| compound | system | theory | remark | result |
|---|---|---|---|---|
| 4-layer stack of H-MoTe2 in AbA BcB CbC BaB stacking | site order: bottom to top, uppercase = anion | HSE06-D3(BJ) on r2SCAN+rVV10 geometries | not checked against measurements | dipole potential step (upper vacuum relative to lower vacuum) -104.2 mV; out-of-plane 2D polarization (positive upward) -0.923 pC/m |
| am-InGaZnO4 | In atom (bonded to 5 O; 3.64 Å from the defect) at interstitial H (charge +1; as a hydroxyl; nearest metals Zn at 2.3 Å, In at 2.5 Å, In at 2.6 Å, Ga at 2.8 Å and Zn at 3.0 Å) | LAK on r2SCAN geometries | such values missed their lab check, which had only other elements; a learned potential made the glass | ¹¹⁵In nuclear quadrupole coupling constant (C_Q) 239 MHz |
| the aqueous cleavage of the Si-N bond of Si(NH2)2F-NHSiH3 (a cluster model of silicon nitride) by water (helped by ethylenediamine) | 3 further explicit waters, etchant at 1 mol/L, an alternative to the lowest path found, associative path | r2SCAN-D4/SMD//B3LYP-D4 | this method missed its lab check; ωB97M-V's Si-N barriers are far below those from measured etch rates | ΔG‡(25 °C, largest rise from reactants or any earlier minimum) 57.9 kJ/mol |
| amorphous HfO2 with 6.7 OH per nm² | reaction O-[C6H11]* + Hf(NMe2)4 → O-Hf(NMe2)3* + [C6H11]NMe2 (Hf(NMe2)4 = tetrakis(dimethylamido)hafnium) at a full inhibitor layer of 3-hexyne (bound by hexyne + H* → C6H11*; 2.5 per nm²), 1.19 nm² cell | r2SCAN+rVV10 | not checked against measurements; one patch of a glass that a learned potential made | reaction energy with the products still adsorbed, referenced to the separated reactants -0.72 eV |
| the reaction CCCC* → 2 C2* on Mo(321) | - | rev-vdW-DF2 | - | transition-state C–C bond length for the bond being broken 1.88 Å; magnitude of the imaginary frequency at the transition state in the rigid-slab approximation 415 cm⁻¹; net QTAIM charge on the adsorbate in the transition state -2.69 e; ZPE correction to Ea,fwd -0.03 eV |
| amorphous In-Ga-Zn oxide (In:Ga:Zn = 2:1:2) | O atom (bonded to 1 In, 1 Ga and 2 Zn; 2.79 Å from the defect) at interstitial H (charge -1; as H on metal; nearest metals Zn at 1.5 Å, Zn at 1.9 Å, Zn at 2.3 Å, In at 2.7 Å and Zn at 3.3 Å) | r²SCAN | such values missed their lab check; a learned potential made the glass; usually not the lowest form at this charge; includes a lasting rearrangement of the glass | NQCC C_Q for ¹⁷O -2.86 MHz; η (EFG) 0.65 |
| Si(100) (2×1) reconstructed surface with every dimer atom capped by one H | reaction Si-H* + SiMe3(NMe2) → Si-NMe2* + SiHMe3 (SiMe3(NMe2) = (dimethylamino)trimethylsilane), surface cell area 1.18 nm², p = 10 Pa | transition-state theory on HSE06-D3(BJ)//r2SCAN+rVV10 | r2SCAN+rVV10 missed its lab check on sticking probabilities; with estimated vibrations | log10 k_fwd (k_fwd in s⁻¹, adsorbed reactant) at 250 °C -2.9 |
| substitutional nitrogen impurity (N_O) in amorphous In-Ga-Zn-O of composition In:Ga:Zn = 3:1:1 | on a host O site, original nearest neighbours Ga (1.85 Å), Ga (1.95 Å) and In (2.16 Å) | HSE06 | a learned potential made the glass; not checked against measurements, and a related check on crystals missed; a single hole may be bound too weakly; one site in one model | effective correlation energy U_eff 0.20 eV |